Simulation summary

crystal	space group	theory	remark	result
MgCd2SSe2	Cmc21	DFT (PBEsol)	-	hole mass (harmonic mean over directions) 0.381 m_e; shear modulus (Hill average) 15.54 GPa; Young's modulus (Hill average) 42.49 GPa; Poisson's ratio (Hill average) 0.367; longitudinal speed of sound in a polycrystal 3.991 km/s; transverse speed of sound in a polycrystal 1.830 km/s
AgBiSBr2	Cmcm	DFT-LDA	-	hole mass (harmonic mean over directions) 0.633 m_e
K4Ca2Cd2Bi3Sb	Fmm2	HISS	doubtful	hole mass (harmonic mean over directions) 0.270 m_e
Na2Be2PAs	P-6m2	r2SCAN meta-GGA	-	hole mass (harmonic mean over directions) 0.362 m_e
CaMgS2	Cmcm	DFT-LDA	doubtful	hole mass (harmonic mean over directions) 0.492 m_e
BaPdS2O6	C2/c	vdW-DF3-opt2	-	hole mass (harmonic mean over directions) 1.961 m_e
NaIrS2	P-3m1	mBEEF	-	hole mass (harmonic mean over directions) 0.901 m_e
Mg2Cd4SeTe5	P3m1	DFT (PBEsol)	-	hole mass (harmonic mean over directions) 0.226 m_e
BiAsTe3	Cm	r²SCAN+rVV10	-	hole mass (harmonic mean over directions) 0.284 m_e
Mg2Zn2HfSnO8	C2/m	r2SCAN meta-GGA	doubtful	hole mass (harmonic mean over directions) 1.157 m_e
gold monochloride	I41/amd	DFT (PBEsol)	-	hole mass (harmonic mean over directions) 0.360 m_e; shear modulus (Hill average) 3.14 GPa; Young's modulus (Hill average) 8.89 GPa; elastic constant C11 23.96 GPa; elastic constant C12 11.06 GPa
CsRb2TaTe4	I-42m	r²SCAN+D3(BJ)	-	hole mass (harmonic mean over directions) 0.849 m_e